Relaxed structures from a DFT study of CH3N(CH3)CH2CH adsorbed on Al-terminated NiAl(100)

They can include metastable forms and reference structures, such as a clean host or a free molecule. Learned potentials proposed many of the starting structures, and made any amorphous part.

A slab (Al48C4H9NNi36), relaxed in rev-vdW-DF2 with the first 48 atoms held:
98
Lattice="10.3862 0 0 -3.9947 9.5872 0 0 0 25" pbc="T T F"
Al 1.997 0.4 6
Al 5.992 1.198 6
Al -0.399 1.997 6
Al 3.595 2.796 6
Al 7.59 3.595 6
Al 1.198 4.394 6
Al 5.193 5.193 6
Al -1.198 5.992 6
Al 2.796 6.791 6
Al 6.791 7.59 6
Al 0.399 8.389 6
Al 4.394 9.188 6
Ni 0 0 7.44
Ni 3.995 0.799 7.44
Ni 7.989 1.598 7.44
Ni 1.598 2.397 7.44
Ni 5.593 3.196 7.44
Ni -0.799 3.995 7.44
Ni 3.196 4.794 7.44
Ni 7.19 5.593 7.44
Ni 0.799 6.392 7.44
Ni 4.794 7.19 7.44
Ni -1.598 7.989 7.44
Ni 2.397 8.788 7.44
Al 1.997 0.4 8.881
Al 5.992 1.198 8.881
Al -0.399 1.997 8.881
Al 3.595 2.796 8.881
Al 7.59 3.595 8.881
Al 1.198 4.394 8.881
Al 5.193 5.193 8.881
Al -1.198 5.992 8.881
Al 2.796 6.791 8.881
Al 6.791 7.59 8.881
Al 0.399 8.389 8.881
Al 4.394 9.188 8.881
Ni 0 0 10.321
Ni 3.995 0.799 10.321
Ni 7.989 1.598 10.321
Ni 1.598 2.397 10.321
Ni 5.593 3.196 10.321
Ni -0.799 3.995 10.321
Ni 3.196 4.794 10.321
Ni 7.19 5.593 10.321
Ni 0.799 6.392 10.321
Ni 4.794 7.19 10.321
Ni -1.598 7.989 10.321
Ni 2.397 8.788 10.321
Al 3.594 2.809 11.743
Al 1.99 0.406 11.783
Al 6.009 1.157 11.753
Al -0.386 2.023 11.777
Al 7.633 3.606 11.775
Al 1.192 4.407 11.778
Al 5.227 5.197 11.778
Al -1.233 5.997 11.782
Al 2.781 6.788 11.773
Al 6.766 7.571 11.797
Al 0.382 8.413 11.75
Al 4.389 9.148 11.775
Ni 5.654 3.147 13.13
Ni -0.01 0.022 13.197
Ni 3.996 0.877 13.174
Ni 8.003 1.536 13.191
Ni 3.215 4.788 13.181
Ni 0.737 6.444 13.158
Ni 1.633 2.472 13.306
Ni 4.691 7.11 13.316
Ni -1.69 7.974 13.349
Ni 2.412 8.705 13.342
Ni -0.732 4.067 13.355
Ni 7.225 5.579 13.387
Al 0.346 8.484 14.497
Al 1.995 0.454 14.615
Al 6.003 1.185 14.602
Al -0.4 1.993 14.599
Al 3.68 2.818 14.617
Al 7.602 3.509 14.58
Al 5.201 5.091 14.626
Al 6.676 7.609 14.616
Al 4.411 9.177 14.639
Al 1.269 4.457 14.69
Al -1.156 6.017 14.726
Al 2.726 6.703 14.746
C 1.765 5.675 16.236
H 0.683 7.534 16.708
N -0.741 6.011 16.812
H 2.46 5.167 16.925
H -0.217 3.962 17.026
C 0.71 6.456 16.996
H -1.501 7.977 17.091
H 8.44 4.329 17.294
H -2.665 6.662 17.435
C -0.919 4.687 17.458
C -1.615 6.976 17.529
H 0.899 6.449 18.087
H -0.728 4.78 18.541
H -1.338 7.006 18.597

A slab (Al48C4H9NNi36), relaxed in rev-vdW-DF2 with the first 48 atoms held:
98
Lattice="10.3862 0 0 -3.9947 9.5872 0 0 0 25" pbc="T T F"
Al 1.997 0.4 6
Al 5.992 1.198 6
Al -0.399 1.997 6
Al 3.595 2.796 6
Al 7.59 3.595 6
Al 1.198 4.394 6
Al 5.193 5.193 6
Al -1.198 5.992 6
Al 2.796 6.791 6
Al 6.791 7.59 6
Al 0.399 8.389 6
Al 4.394 9.188 6
Ni 0 0 7.44
Ni 3.995 0.799 7.44
Ni 7.989 1.598 7.44
Ni 1.598 2.397 7.44
Ni 5.593 3.196 7.44
Ni -0.799 3.995 7.44
Ni 3.196 4.794 7.44
Ni 7.19 5.593 7.44
Ni 0.799 6.392 7.44
Ni 4.794 7.19 7.44
Ni -1.598 7.989 7.44
Ni 2.397 8.788 7.44
Al 1.997 0.4 8.881
Al 5.992 1.198 8.881
Al -0.399 1.997 8.881
Al 3.595 2.796 8.881
Al 7.59 3.595 8.881
Al 1.198 4.394 8.881
Al 5.193 5.193 8.881
Al -1.198 5.992 8.881
Al 2.796 6.791 8.881
Al 6.791 7.59 8.881
Al 0.399 8.389 8.881
Al 4.394 9.188 8.881
Ni 0 0 10.321
Ni 3.995 0.799 10.321
Ni 7.989 1.598 10.321
Ni 1.598 2.397 10.321
Ni 5.593 3.196 10.321
Ni -0.799 3.995 10.321
Ni 3.196 4.794 10.321
Ni 7.19 5.593 10.321
Ni 0.799 6.392 10.321
Ni 4.794 7.19 10.321
Ni -1.598 7.989 10.321
Ni 2.397 8.788 10.321
Al 3.612 2.772 11.75
Al 0.401 8.376 11.743
Al 1.98 0.441 11.753
Al 6 1.192 11.784
Al -0.394 2.037 11.775
Al 7.615 3.614 11.797
Al 1.214 4.397 11.772
Al 5.227 5.188 11.781
Al -1.232 5.988 11.778
Al 2.802 6.778 11.778
Al 6.748 7.58 11.775
Al 4.381 9.162 11.777
Ni -1.66 8.039 13.131
Ni -0.014 0.062 13.191
Ni 3.993 0.72 13.173
Ni 8 1.576 13.198
Ni 3.258 4.74 13.157
Ni 0.78 6.396 13.182
Ni 1.584 2.48 13.342
Ni 5.685 3.212 13.348
Ni -0.696 4.074 13.315
Ni 2.361 8.713 13.307
Ni 7.155 5.607 13.385
Ni 4.726 7.118 13.355
Al 3.65 2.701 14.497
Al 1.987 0.413 14.602
Al 5.994 1.144 14.615
Al -0.416 2.008 14.639
Al 7.705 3.577 14.616
Al -1.207 6.094 14.626
Al 6.779 7.676 14.58
Al 0.314 8.367 14.617
Al 4.395 9.192 14.599
Al 1.268 4.481 14.746
Al 5.152 5.168 14.726
Al 2.725 6.726 14.689
C 2.231 5.506 16.236
H 3.315 3.648 16.705
N 4.736 5.173 16.813
H 1.539 6.018 16.926
C 3.286 4.725 16.995
H 4.203 7.219 17.027
H 5.501 3.209 17.094
H 5.934 6.862 17.292
H 6.661 4.527 17.438
C 5.612 4.211 17.532
C 4.909 6.498 17.458
H 3.096 4.728 18.086
H 4.721 6.405 18.541
H 5.333 4.179 18.599
